{"formula": "a Si vacancy with added 3 H near the interface of SiO2 on 4H-SiC(11-20)", "case": "2.3 Å into the 4H-SiC from interface 1", "xc": "HISS", "remark": "one site in one model; the same calculation in HSE06 missed its lab check", "defect level (0/-1) above EV of 4H-SiC [eV]": 1.93}